Simulation summary

formula, system, functional, result
single NO molecule on a pristine freestanding hexagonal SiO2 bilayer, permeation TS, r²SCAN+rVV10, centre-of-mass distance to the sheet's mid-plane 1.81 Å; angle between the line from the molecule's N to its O and the normal that points away from the sheet 0 degrees; net molecular charge (Bader) -0.03 e; shortest distance from the molecule's O to the sheet's O 2.67 Å; distance between the closest pair of molecule N and sheet Si atoms 3.09 Å; N-O bond length in the molecule 1.155 Å
one HCl molecule on free-standing monolayer h-BN with a four-atom hole (one N and its three neighbours) whose 6 rim atoms are replaced by O, at the transition state for passing through, r²SCAN+rVV10, centre-of-mass distance to the sheet's mid-plane 0.05 Å; lateral distance of the center of mass from the defect center 0.11 Å; acute angle between the line from the molecule's Cl to its H and the sheet's normal 64 degrees; net molecular charge (Bader) -0.01 e; distance between the closest pair of molecule H and sheet O atoms 1.79 Å; distance between the closest pair of molecule Cl and sheet O atoms 2.62 Å